We ran rev-vdW-DF2 on the reaction cyclo[C(CH2CH3)CH2CH2CHCH]* → EtCpH* + H* on Al/Ni-terminated NiAl(110) (EtCpH: 1-ethylcyclopentadiene) (remark: this method missed its lab check) and found that its activation barrier from the adsorbed reactant is 0.65 eV.